We ran r2SCAN+rVV10 on the (10-10) facet of ScTe [P63/mmc] and found that its surface energy γ is 0.73 J/m^2.

When Ga15Mo8BO48 [Fmm2] is calculated with r2SCANh, the ΔEf is -1.98 eV per atom.